Sc2InN3 in I4/mmm was studied in DFT (PBEsol) (remark: without LO-TO splitting), where its ω_max(Γ) equals 571 cm-1. Within DFT (PBEsol), SnPtS4 in Imma (+4.5% shear strain between [100] and [010]) is found to have a directional harmonic mean hole mass ⟨1/m_h*⟩⁻¹ of 0.679 m_0, an E(ε) − E(0) of 2.822 meV atom⁻¹ and a stress in shear of 0.918 GPa. high-temperature clinoenstatite (magnesium metasilicate) in C2/c (+1% uniaxial strain along [010]) was studied in DFT (PBEsol), where its directional harmonic mean hole mass ⟨1/m_h*⟩⁻¹ equals 3.362 m_0, its E(ε) − E(0) equals 0.327 meV atom⁻¹ and its tension-positive uniaxial stress equals 1.178 GPa. IrOTe in P3m1 was studied in DFT (PBEsol), where its D(E) averaged from about 0.2 eV below to about 0.2 eV above E_F equals 1.006 states/eV per atom and its mean carrier speed at the Fermi energy equals 2.461 10⁵ m/s.